amorphous oxide of In and Zn in the atomic ratio 2:1, O atom (bonded to 3 In and 1 Zn; 3.16 Å from the defect) at an O vacancy holding two H (charge 0; as two H on metals; the missing O was bonded to 1 In and 2 Zn; nearest metals Zn at 2.0 Å, In at 2.1 Å, Zn at 2.3 Å, In at 3.4 Å and In at 3.4 Å) | DFT (r2SCAN) (remark: such values missed their lab check; a learned potential made the glass) | electric quadrupole coupling constant C_Q of the O-17 nucleus: 3.01 MHz | EFG asymmetry parameter η: 0.66
amorphous oxide of In and Ga in the atomic ratio 2:1, O atom (bonded to 3 In and 1 Ga at 1.92 to 2.42 Å), quenched structure 7, no defects | LAK on r²SCAN geometries (remark: such values missed their lab check; a learned potential made the glass; the sign means little, as η is near 1) | electric quadrupole coupling constant C_Q of the O-17 nucleus: 1.95 MHz
amorphous In-Zn oxide (In:Zn = 1:5), O atom (bonded to 1 In and 3 Zn at 1.94 to 2.24 Å) (the lower in coupling of 2 such), defect-free, quenched sample 5 | LAK on r²SCAN geometries (remark: such values missed their lab check; a learned potential made the glass) | electric quadrupole coupling constant C_Q of the O-17 nucleus: -1.78 MHz
amorphous oxide of Ga and Zn in the atomic ratio 1:1, O atom (bonded to 2 Ga and 2 Zn; 3.91 Å from the defect) at interstitial H (charge -1; as a hydroxyl; nearest metals Zn at 2.3 Å, Zn at 2.5 Å, Zn at 2.6 Å, Zn at 2.6 Å and Ga at 2.8 Å) | LAK on r²SCAN geometries (remark: such values missed their lab check; a learned potential made the glass; metals trap two of the electrons) | electric quadrupole coupling constant C_Q of the O-17 nucleus: 3.61 MHz
In-Ga-Zn oxide (amorphous, 1:4:1 metal atomic ratio), O atom (bonded to 1 In and 2 Ga at 1.86 to 2.11 Å), quenched structure 6, no defects | r²SCAN with semicore states (remark: such values missed their lab check; a learned potential made the glass) | electric quadrupole coupling constant C_Q of the O-17 nucleus: 5.79 MHz
amorphous oxide of In and Ga in the atomic ratio 1:2, O atom (of a hydroxyl; neighbours Ga at 2.06 Å (which has 6 O), Ga at 2.08 Å (4 O), In at 2.23 Å (6 O); H at 1.034 Å; 1.03 Å from the defect) at interstitial H (charge -1; as a hydroxyl; nearest metals In at 2.5 Å, In at 2.5 Å, Ga at 2.5 Å, Ga at 2.6 Å and In at 2.6 Å) | HSE06 on r²SCAN geometries (remark: such values missed their lab check; a learned potential made the glass; metals trap two of the electrons, and in HSE06 such forms are almost never as stable as charge +1) | electric quadrupole coupling constant C_Q of the O-17 nucleus: -2.41 MHz | EFG asymmetry parameter η: 0.86
In-Ga-Zn oxide (amorphous, 3:1:1 metal atomic ratio), O atom (bonded to 3 In and 1 Ga at 1.86 to 2.35 Å), quenched structure 7, no defects | LAK on r²SCAN geometries (remark: such values missed their lab check; a learned potential made the glass) | electric quadrupole coupling constant C_Q of the O-17 nucleus: -2.55 MHz
amorphous In-Ga-Zn oxide (In:Ga:Zn = 2:1:3), O atom (bonded to 1 In, 1 Ga and 1 Zn at 1.83 to 2.14 Å), defect-free, quenched sample 4 | LAK on r²SCAN geometries (remark: such values missed their lab check; a learned potential made the glass; the sign means little, as η is near 1) | electric quadrupole coupling constant C_Q of the O-17 nucleus: -3.69 MHz
amorphous oxide of In and Zn in the atomic ratio 5:1, O atom (bonded to 3 In; 3.46 Å from the defect) at an O vacancy (charge +2; the missing O was bonded to 3 In; nearest metals In at 2.3 Å, In at 2.5 Å, In at 3.2 Å, In at 3.6 Å and In at 3.7 Å) | LAK on r²SCAN geometries (remark: such values missed their lab check; a learned potential made the glass; includes a lasting rearrangement of the glass) | electric quadrupole coupling constant C_Q of the O-17 nucleus: -3.70 MHz
amorphous In-Ga oxide (In:Ga = 1:1), O atom (bonded to 3 In and 1 Ga; 3.95 Å from the defect) at an O vacancy (charge +2; the missing O was bonded to 3 In; nearest metals In at 2.7 Å, In at 2.7 Å, Ga at 2.8 Å, In at 2.9 Å and In at 3.2 Å) | DFT (r2SCAN) (remark: such values missed their lab check; a learned potential made the glass; the sign means little, as η is near 1) | electric quadrupole coupling constant C_Q of the O-17 nucleus: -1.75 MHz | EFG asymmetry parameter η: 0.98
In-Ga-Zn oxide (amorphous, 2:3:1 metal atomic ratio), O atom (bonded to 1 In, 1 Ga and 1 Zn; 3.20 Å from the defect) at an O vacancy (charge +2; the missing O was bonded to 2 Ga and 1 Zn; nearest metals Zn at 2.2 Å, In at 2.5 Å, Ga at 2.7 Å, Ga at 3.0 Å and Zn at 3.2 Å) | DFT (r2SCAN) (remark: such values missed their lab check; a learned potential made the glass) | electric quadrupole coupling constant C_Q of the O-17 nucleus: 6.06 MHz | EFG asymmetry parameter η: 0.12
amorphous oxide of Ga and Zn in the atomic ratio 5:1, O atom (bonded to 1 Ga and 3 Zn; 2.92 Å from the defect) at an O vacancy holding one H (charge -1; as H on metal; the missing O was bonded to 2 Ga and 2 Zn; nearest metals Zn at 1.6 Å, Ga at 1.8 Å, Ga at 2.1 Å, Zn at 2.2 Å and Ga at 3.2 Å) | HSE06 on r²SCAN geometries (remark: such values missed their lab check; a learned potential made the glass; metals trap two of the electrons) | electric quadrupole coupling constant C_Q of the O-17 nucleus: 4.11 MHz
In-Ga-Zn oxide (amorphous, 1:3:2 metal atomic ratio), O atom (bonded to 1 In and 2 Ga; 2.85 Å from the defect) at an O vacancy with one H 2.2 Å away (charge -1; as H on metal; the missing O was bonded to 3 Ga; the metals nearest to the vacant site are Ga at 1.6 Å, Ga at 1.6 Å, Ga at 2.5 Å, Ga at 3.2 Å and Ga at 3.3 Å) | HSE06 on r²SCAN geometries (remark: such values missed their lab check; a learned potential made the glass; metals trap two of the electrons, and in HSE06 such forms are almost never as stable as charge +1) | electric quadrupole coupling constant C_Q of the O-17 nucleus: 5.39 MHz
amorphous In-Ga-Zn oxide (In:Ga:Zn = 1:3:6), O atom (neighbours Ga at 1.89 Å (which has 4 O), Zn at 2.00 Å (4 O), In at 2.15 Å (5 O), Zn at 2.16 Å (3 O); 2.4 Å from the defect) at an O vacancy (charge 0; the missing O was bonded to 1 Ga and 3 Zn; nearest metals Zn at 1.5 Å, Ga at 2.2 Å, Zn at 2.4 Å, Zn at 2.6 Å and Ga at 3.1 Å) | LAK on r²SCAN geometries (remark: such values missed their lab check; a learned potential made the glass; it may ionize in a larger cell) | electric quadrupole coupling constant C_Q of the O-17 nucleus: -2.44 MHz | EFG asymmetry parameter η: 0.69
amorphous In-Ga oxide (In:Ga = 1:5), O atom (bonded to 3 Ga; 2.60 Å from the defect) at an O vacancy with two H 4.2 and 7.2 Å away (charge +2; as one H on metal and a hydroxyl; the missing O was bonded to 3 Ga; the metals nearest to the vacant site are Ga at 1.9 Å, Ga at 2.2 Å, Ga at 2.3 Å, Ga at 3.0 Å and Ga at 3.0 Å) | HSE06 on r²SCAN geometries (remark: such values missed their lab check; a learned potential made the glass) | electric quadrupole coupling constant C_Q of the O-17 nucleus: 6.31 MHz
amorphous oxide of In and Ga in the atomic ratio 3:1, O atom (bonded to 4 In; 2.91 Å from the defect) at an O vacancy (charge 0; the missing O was bonded to 3 In and 1 Ga; nearest metals In at 1.5 Å, In at 2.4 Å, Ga at 2.5 Å, In at 2.6 Å and In at 2.8 Å) | HSE06 on r²SCAN geometries (remark: such values missed their lab check; a learned potential made the glass; it may ionize in a larger cell; includes a lasting rearrangement of the glass) | electric quadrupole coupling constant C_Q of the O-17 nucleus: -4.14 MHz